First-principles data

SiO2 (amorphous, free surface OH: 1.4 nm⁻²), etch step (*O)SiF3 + HF(g) + H2O(g) → *OH + H2O(g) + SiF4(g) (HF breaking the last Si-O back bond, with H2O as the proton's relay; once the site has reacted with 2 HF), four-coordinate Si site, Si-F = 1.56/1.57/1.58 Å and Si-O = 1.59 Å in the initial state, 1.59 Å bond dissociates, 1.45 nm² periodic cell | RPBE//r2SCAN+rVV10 (remark: r2SCAN+rVV10 missed its lab check on barriers; a higher saddle may lie on the way; a lower adsorbed state, with the proton already passed, may exist; one patch of a glass that a learned potential made; one site of one small amorphous model; the saddle covers only a later part of the step; the surface is metastable, as it has a lower form) | E(TS) − E(adsorbed reactants) 1.19 eV | overall activation energy (maximum energy rise from any state to any later state, desorption included) 1.19 eV
hydrogen-covered silicon (001)-2×1 surface with its in-plane lattice parameter changed by +1.5%, reaction BH3(g) + H* → BH2* + H2(g) (exchange with a surface group; the two bonds swap partners) at a surface Si atom, in-plane supercell area 2.44 nm² | ωB97M-V//r2SCAN+rVV10 with a CCSD(T) cluster correction (remark: not checked against measurements; a higher saddle may lie on the way; no saddle was found) | surface reaction barrier from the adsorbed reactant, E_act 0.70 eV | overall activation energy, largest rise from any state to a later one, with desorption included 0.70 eV